First-principles data

We ran r²SCAN+rVV10 on the reaction BCl3(g) + H* → BCl2* + HCl(g) (exchange with a surface group; the two bonds swap partners) at a surface Si atom at a step's edge on stepped Si(001)-2x1:H surface, SB steps, no rebonding at the edge (periodic surface cell, 4.73 nm²) and found that its product-state bond length of the newly formed B–Si bond is 2.00 Å.